Computed values

At the OFR2 level, tetragonal FePt₂ (space group I4₁/amd) (remark: not the ground state) shows a net magnetic moment of 0.00 μB/atom.
According to HSE06, tetragonal Fe₅CoRh₂ (space group I4/mmm) has a net magnetic moment of 2.38 μB/atom.
According to mBJ, monoclinic CdMnTe₂ (space group Cm) has a net magnetic moment of 0.00 μB/atom.
At the HSE12s level, trigonal plutonium(III) oxysulfide (space group P-3m1) shows a net magnetic moment of 2.00 μB/atom.
According to DD-r2SCANH, cubic nickel germanate (space group Fd-3m) (pressure: 7.5 GPa) has a net magnetic moment of 0.57 μB/atom.
At the HSE06 level, tetragonal Co₂Cu (space group I4/mcm) shows a net magnetic moment of 1.33 μB/atom.
According to BEEF-vdW, orthorhombic MgLa₂Co₂ (space group Cmmm) (under uniaxial strain of -2.4% in the [001] direction) has a net magnetic moment of 0.25 μB/atom.
At the LDA+U level, trigonal Sr₂CoZnO₂Se₂ (space group P3m1) shows a net magnetic moment of 0.38 μB/atom.
At the PBEsol level, Hf2CoIn (space group P4/mmm) (spins alternating (001) planes) shows a net magnetic moment of 0.00 μB/atom.
According to PBEsol, TiV15 (space group Pm-3m) (on the lattice of TiNb15) (remark: doubtful) has a net magnetic moment of 0.03 μB/atom.
At the HSE06 level, hexagonal LuNi₅ (space group P6/mmm) (ε = +3% along [0001], all other strain components zero) (remark: doubtful: the run may have ended in a false, metastable or unconverged electronic or spin state) shows a net magnetic moment of 0.37 μB/atom.
At the AM05 level, cubic titanium (space group Pm-3n) shows a net magnetic moment of 0.36 μB/atom.
According to HSE06, rhombohedral MnCoF₆ (space group R-3) has a net magnetic moment of 0.00 μB/atom.
According to HSE06+D3(BJ), rhombohedral erbium oxyfluoride (space group R-3m) has a net magnetic moment of 1.00 μB/atom.
According to r2SCAN, tetragonal Ta₂TiWCo₈ (space group P-4m2) (pressure: 8 GPa) has a net magnetic moment of 1.00 μB/atom.
According to optPBE-vdW, hexagonal Mn₂Ge (space group P6₃/mmc) (biaxial ε_∥ = +0.75%, (0001) plane) has a net magnetic moment of 1.35 μB/atom.